Calculated properties

compound  case  functional  remark  initial-state O 1s core-level shift (CLS) from the mean O binding energy in the defect-free film [eV]  initial-state O 1s core-level binding energy shift relative to the same atom in the defect-free structure [eV]
amorphous In-Ga oxide (In:Ga = 1:5)  O atom (bonded to 1 In and 2 Ga; 2.55 Å from the defect) at an O vacancy with one H 2.8 Å away (charge -1; as H on metal; the missing O was bonded to 3 Ga; the metals nearest to the vacant site are Ga at 1.5 Å, Ga at 1.7 Å, Ga at 2.2 Å, Ga at 3.2 Å and Ga at 3.3 Å)  r2SCAN  not checked against measurements; a learned potential made the glass; metals trap two of the electrons, and in HSE06 such forms are almost never as stable as charge +1; without the cell's charged background, about 0.2 eV higher per unit of positive charge; with the core hole its sign may differ  -0.24  0.35
amorphous ternary oxide containing gallium and zinc in a mole ratio of 5 to 1  O atom (bonded to 3 Ga; 3.37 Å from the defect) at an O vacancy (charge +2; the missing O was bonded to 3 Ga; nearest metals Ga at 1.8 Å, Ga at 2.0 Å, Ga at 2.4 Å, Ga at 3.2 Å and Ga at 3.2 Å)  r2SCAN  not checked against measurements; a learned potential made the glass; without the cell's charged background, about 0.2 eV higher per unit of positive charge; with the core hole its sign may differ  0.01  -0.11
amorphous-phase Ga2O3  O atom (bonded to 3 Ga; 3.63 Å from the defect) at interstitial H (charge -1; as a hydroxyl; nearest metals Ga at 2.4 Å, Ga at 2.6 Å, Ga at 2.8 Å, Ga at 2.8 Å and Ga at 2.9 Å)  r2SCAN  not checked against measurements; a learned potential made the glass; metals trap two of the electrons; without the cell's charged background, about 0.2 eV higher per unit of positive charge; with the core hole its sign may differ  0.12  0.09
amorphous In-Ga-Zn oxide (In:Ga:Zn = 2:1:3)  O atom (bonded to 1 In, 1 Ga and 2 Zn; 3.15 Å from the defect) at interstitial H (charge -1; as H on metal; nearest metals In at 1.9 Å, In at 2.5 Å, In at 2.5 Å, Zn at 2.5 Å and Ga at 2.7 Å)  r2SCAN  not checked against measurements; a learned potential made the glass; usually not the lowest form at this charge; without the cell's charged background, about 0.2 eV higher per unit of positive charge; with the core hole its sign may differ  0.39  -0.04
non-crystalline In–Ga–Zn oxide with [In]:[Ga]:[Zn] = 1:1:2  O atom (bonded to 1 In and 3 Zn; 3.12 Å from the defect) at an O vacancy holding two H (charge +2; as one H on metal and a hydroxyl; the missing O was bonded to 2 In and 2 Zn; nearest metals Zn at 1.9 Å, In at 2.2 Å, In at 2.5 Å, Zn at 2.6 Å and Ga at 3.3 Å)  r2SCAN  not checked against measurements; a learned potential made the glass; without the cell's charged background, about 0.2 eV higher per unit of positive charge; with the core hole its sign may differ  0.16  0.30
non-crystalline In–Ga–Zn oxide with [In]:[Ga]:[Zn] = 1:4:1  O atom (bonded to 3 Ga; 3.18 Å from the defect) at interstitial H (charge -1; as a hydroxyl; nearest metals Ga at 2.5 Å, Ga at 2.6 Å, In at 2.8 Å, Ga at 2.8 Å and Ga at 3.6 Å)  r2SCAN  not checked against measurements; a learned potential made the glass; metals trap two of the electrons, and in HSE06 such forms are almost never as stable as charge +1; without the cell's charged background, about 0.2 eV higher per unit of positive charge; with the core hole its sign may differ  -0.24  -0.07
amorphous ternary oxide containing indium and gallium in a mole ratio of 1 to 2  O atom (bonded to 1 In and 2 Ga; to 3 Ga without the defect; 1.89 Å from the defect) at an O vacancy (charge +2; the missing O was bonded to 2 In and 1 Ga; nearest metals In at 1.6 Å, Ga at 2.6 Å, In at 2.6 Å, Ga at 3.1 Å and Ga at 3.6 Å)  r2SCAN  not checked against measurements; a learned potential made the glass; includes a lasting rearrangement of the glass; without the cell's charged background, about 0.2 eV higher per unit of positive charge; with the core hole its sign may differ  0.18  0.14
amorphous ternary oxide containing indium and zinc in a mole ratio of 2 to 1  O atom (bonded to 2 In and 2 Zn; 3.08 Å from the defect) at an O vacancy (charge 0; the missing O was bonded to 3 In; nearest metals In at 1.6 Å, In at 2.0 Å, In at 2.1 Å, Zn at 3.6 Å and Zn at 3.6 Å)  r2SCAN  not checked against measurements; a learned potential made the glass; with the core hole its sign may differ  0.37  -0.02
non-crystalline In–Ga–Zn oxide with [In]:[Ga]:[Zn] = 1:2:1  O atom (bonded to 2 Ga and 1 Zn; 2.58 Å from the defect) at interstitial H (charge -1; as H on metal; nearest metals Ga at 1.6 Å, Ga at 2.7 Å, Zn at 2.7 Å, Zn at 3.0 Å and Zn at 3.3 Å)  r2SCAN  not checked against measurements; a learned potential made the glass; usually not the lowest form at this charge; without the cell's charged background, about 0.2 eV higher per unit of positive charge; with the core hole its sign may differ  -0.52  -0.68
amorphous ternary oxide containing gallium and zinc in a mole ratio of 2 to 1  O atom (bonded to 2 Ga and 1 Zn; to 2 Ga without the defect; 3.32 Å from the defect) at an O vacancy holding one H (charge +1; as H on metal; the missing O was bonded to 2 Ga and 1 Zn; nearest metals Ga at 2.1 Å, Zn at 2.4 Å, Ga at 2.5 Å, Ga at 2.6 Å and Zn at 3.2 Å)  r2SCAN  not checked against measurements; a learned potential made the glass; without the cell's charged background, about 0.2 eV higher per unit of positive charge; with the core hole its sign may differ  -0.08  0.34
non-crystalline In–Ga–Zn oxide with [In]:[Ga]:[Zn] = 4:1:1  O atom (neighbours Zn at 1.91 Å (which has 4 O), In at 2.07 Å (5 O), In at 2.15 Å (4 O); 3.46 Å from the defect) at an O vacancy (charge 0; the missing O was bonded to 3 In and 1 Zn; nearest metals In at 1.9 Å, In at 2.2 Å, Zn at 2.5 Å, In at 2.6 Å and Ga at 3.2 Å)  r2SCAN  not checked against measurements; a learned potential made the glass; with the core hole its sign may differ  -0.40  -0.74
non-crystalline In–Ga–Zn oxide with [In]:[Ga]:[Zn] = 1:3:6  O atom (bonded to 2 Ga and 1 Zn; 3.94 Å from the defect) at an O vacancy (charge 0; the missing O was bonded to 1 In, 1 Ga and 2 Zn; nearest metals Zn at 1.6 Å, Zn at 1.7 Å, In at 2.2 Å, Ga at 2.4 Å and Zn at 2.8 Å)  r2SCAN  not checked against measurements; a learned potential made the glass; with the core hole its sign may differ  0.28  0.27
amorphous In-Ga oxide (In:Ga = 1:1)  O atom (bonded to 2 In and 1 Ga; 3.49 Å from the defect) at an O vacancy holding two H (charge +2; as one H on metal and a hydroxyl; the missing O was bonded to 3 Ga; nearest metals Ga at 1.9 Å, Ga at 2.0 Å, Ga at 2.4 Å, In at 3.3 Å and Ga at 3.3 Å)  r2SCAN  not checked against measurements; a learned potential made the glass; without the cell's charged background, about 0.2 eV higher per unit of positive charge; with the core hole its sign may differ  -0.02  0.30
amorphous In-Ga-Zn oxide (In:Ga:Zn = 3:2:1)  O atom (neighbours Ga at 1.88 Å (which has 4 O), Zn at 1.95 Å (4 O), In at 2.24 Å (5 O); 3.81 Å from the defect) at an O vacancy holding one H (charge -1; as H on metal; the missing O was bonded to 4 In; nearest metals In at 1.9 Å, In at 2.1 Å, In at 2.4 Å, In at 2.9 Å and Ga at 3.5 Å)  r2SCAN  not checked against measurements; a learned potential made the glass; it may ionize in a larger cell; metals trap two of the electrons, and in HSE06 such forms are almost never as stable as charge +1; without the cell's charged background, about 0.2 eV higher per unit of positive charge; with the core hole its sign may differ  -0.17  -0.52
amorphous ternary oxide containing gallium and zinc in a mole ratio of 1 to 1  O atom (bonded to 2 Ga and 1 Zn; 3.12 Å from the defect) at an O vacancy holding two H (charge 0; as two H on metals; the missing O was bonded to 2 Ga and 1 Zn; nearest metals Ga at 1.7 Å, Ga at 2.0 Å, Zn at 2.4 Å, Zn at 3.0 Å and Zn at 3.3 Å)  r2SCAN  not checked against measurements; a learned potential made the glass; with the core hole its sign may differ  0.21  -0.06
amorphous ternary oxide containing indium and zinc in a mole ratio of 1 to 3  O atom (bonded to 1 In and 3 Zn; 3.51 Å from the defect) at interstitial H (charge +1; as a hydroxyl; nearest metals Zn at 2.4 Å, Zn at 2.4 Å, Zn at 2.6 Å, Zn at 2.6 Å and In at 2.6 Å)  r2SCAN  not checked against measurements; a learned potential made the glass; without the cell's charged background, about 0.2 eV higher per unit of positive charge; with the core hole its sign may differ  0.65  0.32
amorphous ternary oxide containing indium and zinc in a mole ratio of 5 to 1  O atom (bonded to 3 In; 2.82 Å from the defect) at an O vacancy (charge +2; the missing O was bonded to 4 In; nearest metals In at 2.4 Å, In at 2.4 Å, In at 2.5 Å, In at 2.6 Å and Zn at 3.7 Å)  r2SCAN  not checked against measurements; a learned potential made the glass; without the cell's charged background, about 0.2 eV higher per unit of positive charge; with the core hole its sign may differ  0.17  0.26
amorphous In2O3  O atom (bonded to 4 In; to 3 In without the defect; 3.02 Å from the defect) at interstitial H (charge -1; as a hydroxyl; nearest metals In at 2.6 Å, In at 2.7 Å, In at 2.8 Å, In at 2.8 Å and In at 2.9 Å)  r2SCAN  not checked against measurements; a learned potential made the glass; metals trap two of the electrons, and in HSE06 such forms are almost never as stable as charge +1; includes a lasting rearrangement of the glass; without the cell's charged background, about 0.2 eV higher per unit of positive charge; with the core hole its sign may differ  0.13  -0.29
amorphous Ga-Zn oxide (Ga:Zn = 1:5)  O atom (bonded to 3 Zn; to 4 Zn without the defect; 2.36 Å from the defect) at an O vacancy (charge +2; the missing O was bonded to 4 Zn; nearest metals Zn at 2.1 Å, Zn at 2.6 Å, Zn at 2.7 Å, Zn at 2.8 Å and Zn at 3.4 Å)  r2SCAN  not checked against measurements; a learned potential made the glass; without the cell's charged background, about 0.2 eV higher per unit of positive charge; with the core hole its sign may differ  -0.10  -0.14
non-crystalline In–Ga–Zn oxide with [In]:[Ga]:[Zn] = 2:3:1  O atom (bonded to 2 Ga and 1 Zn; 3.31 Å from the defect) at an O vacancy (charge +2; the missing O was bonded to 2 Ga and 1 Zn; nearest metals Zn at 2.2 Å, In at 2.5 Å, Ga at 2.7 Å, Ga at 3.0 Å and Zn at 3.2 Å)  r2SCAN  not checked against measurements; a learned potential made the glass; without the cell's charged background, about 0.2 eV higher per unit of positive charge; with the core hole its sign may differ  0.28  0.43
amorphous-phase InGaZnO4  O atom (bonded to 1 Ga and 3 Zn; 2.94 Å from the defect) at an O vacancy with one H 2.2 Å away (charge -1; as H on metal; the missing O was bonded to 1 In, 1 Ga and 1 Zn; the metals nearest to the vacant site are In at 1.6 Å, Ga at 1.7 Å, Zn at 2.5 Å, Zn at 2.7 Å and Ga at 3.7 Å)  r2SCAN  not checked against measurements; a learned potential made the glass; metals trap two of the electrons, and in HSE06 such forms are almost never as stable as charge +1; without the cell's charged background, about 0.2 eV higher per unit of positive charge; with the core hole its sign may differ  0.49  0.22
non-crystalline In–Ga–Zn oxide with [In]:[Ga]:[Zn] = 3:1:1  O atom (bonded to 1 In, 1 Ga and 1 Zn; 2.67 Å from the defect) at an O vacancy (charge +2; the missing O was bonded to 2 In and 2 Zn; nearest metals In at 2.0 Å, In at 2.2 Å, Zn at 2.6 Å, Zn at 2.9 Å and Zn at 3.1 Å)  r2SCAN  not checked against measurements; a learned potential made the glass; includes a lasting rearrangement of the glass; without the cell's charged background, about 0.2 eV higher per unit of positive charge; with the core hole its sign may differ  0.40  0.38
amorphous In-Ga-Zn oxide (In:Ga:Zn = 5:1:3)  O atom (bonded to 4 In; 3.61 Å from the defect) at an O vacancy holding one H (charge -1; as H on metal; the missing O was bonded to 2 In and 2 Zn; nearest metals In at 1.7 Å, In at 2.0 Å, Zn at 2.3 Å, Zn at 2.9 Å and Ga at 3.6 Å)  r2SCAN  not checked against measurements; a learned potential made the glass; it may ionize in a larger cell; metals trap two of the electrons, and in HSE06 such forms are almost never as stable as charge +1; without the cell's charged background, about 0.2 eV higher per unit of positive charge; with the core hole its sign may differ  -0.28  -0.14
amorphous In-Ga oxide (In:Ga = 3:1)  O atom (bonded to 2 In and 1 Ga; 2.53 Å from the defect) at interstitial H (charge -1; as H on metal; nearest metals Ga at 1.7 Å, In at 2.0 Å, Ga at 2.6 Å, In at 3.6 Å and Ga at 3.7 Å)  r2SCAN  not checked against measurements; a learned potential made the glass; usually not the lowest form at this charge; without the cell's charged background, about 0.2 eV higher per unit of positive charge; with the core hole its sign may differ  -0.53  -0.28
amorphous Ga-Zn oxide (Ga:Zn = 1:2)  O atom (bonded to 4 Zn; 2.97 Å from the defect) at interstitial H (charge -1; as H on metal; nearest metals Zn at 1.7 Å, Zn at 1.8 Å, Zn at 1.9 Å, Zn at 2.6 Å and Zn at 3.3 Å)  r2SCAN  not checked against measurements; a learned potential made the glass; usually not the lowest form at this charge; without the cell's charged background, about 0.2 eV higher per unit of positive charge; with the core hole its sign may differ  -0.13  0.23
amorphous ternary oxide containing indium and gallium in a mole ratio of 2 to 1  O atom (bonded to 3 In and 1 Ga; 3.99 Å from the defect) at an O vacancy (charge +2; the missing O was bonded to 2 In and 2 Ga; nearest metals Ga at 2.3 Å, Ga at 2.3 Å, In at 2.4 Å, In at 2.4 Å and In at 3.6 Å)  r2SCAN  not checked against measurements; a learned potential made the glass; without the cell's charged background, about 0.2 eV higher per unit of positive charge; with the core hole its sign may differ  0.68  0.61
amorphous In-Zn oxide (In:Zn = 1:2)  O atom (neighbours Zn at 2.00 Å (which has 4 O), Zn at 2.01 Å (4 O), Zn at 2.06 Å (4 O), In at 2.06 Å (4 O); 2.26 Å from the defect) at an O vacancy (charge +2; the missing O was bonded to 2 In and 2 Zn; nearest metals Zn at 2.2 Å, In at 2.5 Å, In at 2.6 Å, Zn at 2.7 Å and Zn at 3.1 Å)  r2SCAN  not checked against measurements; a learned potential made the glass; without the cell's charged background, about 0.2 eV higher per unit of positive charge; with the core hole its sign may differ  0.58  1.10
non-crystalline In–Ga–Zn oxide with [In]:[Ga]:[Zn] = 10:1:1  O atom (bonded to 3 In and 1 Zn; 3.96 Å from the defect) at an O vacancy (charge +2; the missing O was bonded to 4 In; nearest metals In at 2.1 Å, In at 2.2 Å, In at 2.5 Å, In at 2.7 Å and In at 3.0 Å)  r2SCAN  not checked against measurements; a learned potential made the glass; includes a lasting rearrangement of the glass; without the cell's charged background, about 0.2 eV higher per unit of positive charge; with the core hole its sign may differ  -0.04  0.42
amorphous In-Ga-Zn oxide (In:Ga:Zn = 1:1:4)  O atom (bonded to 1 In, 1 Ga and 2 Zn; 3.89 Å from the defect) at interstitial H (charge -1; as a hydroxyl; nearest metals Ga at 2.4 Å, Ga at 2.6 Å, Ga at 2.6 Å, Zn at 2.7 Å and Zn at 2.8 Å)  r2SCAN  not checked against measurements; a learned potential made the glass; it may ionize in a larger cell; metals trap two of the electrons, and in HSE06 such forms are almost never as stable as charge +1; includes a lasting rearrangement of the glass; without the cell's charged background, about 0.2 eV higher per unit of positive charge; with the core hole its sign may differ  0.29  -0.14
amorphous In-Ga-Zn oxide (In:Ga:Zn = 2:1:2)  O atom (bonded to 1 Ga and 3 Zn; 2.85 Å from the defect) at an O vacancy (charge +2; the missing O was bonded to 1 In, 1 Ga and 1 Zn; nearest metals Ga at 1.9 Å, Zn at 2.0 Å, In at 2.6 Å, Ga at 3.3 Å and Ga at 3.3 Å)  r2SCAN  not checked against measurements; a learned potential made the glass; includes a lasting rearrangement of the glass; without the cell's charged background, about 0.2 eV higher per unit of positive charge; with the core hole its sign may differ  0.47  -0.04